r²SCAN+SOC run on AgPdSr2 (space group P4/mmm, #123), magnesium substitutional on strontium (Mg_Sr), 1/16 substitution finished: near-Fermi-level density of states (DOS, window half-width ≈ 0.4 eV) = 0.445 states/eV per atom
r2SCAN run on IrLa6P2Se3 (space group P-1, #2), chlorine substitutional on selenium (Cl_Se) (site 2 of 2), 1/9 substitution finished: near-Fermi-level density of states (DOS, window half-width ≈ 0.4 eV) = 0.556 states/eV per atom